First-principles data

formula & case & functional & remark & O K-edge absorption centroid shift relative to the same atom without the defect, averaged over 16 sites [eV] & shift in the center of gravity of the O K-edge absorption spectrum relative to the same atom in the defect-free structure, lowest value among 16 sites [eV] & first-moment (centroid) shift ΔE of the O K-edge absorption versus the same atom in the defect-free host, highest of 16 sites [eV] & site-to-site variation in the centroid shift of the oxygen K-edge absorption spectrum (1σ, 16 sites) [eV] & shift of the centroid of the O K-edge absorption (relative to the same atom without the defect, mean over the 3 sites where it's bonded to 2 In) [eV] & 5-site average of the K-edge NEXAFS centroid shift for O bonded to 2 In and 1 Ga, with respect to the same atom in the defect-free cell [eV] \\
\hline
amorphous In-Ga-O with In:Ga = 1:1 & hydroxyl's O at interstitial H (charge +1) & LAK with a full core hole on r2SCAN geometries & such values missed their lab check; a learned potential made the glass; some sites include a lasting rearrangement of the glass & 1.06 & 0.71 & 1.39 & 0.21 & 1.02 & 1.07 \\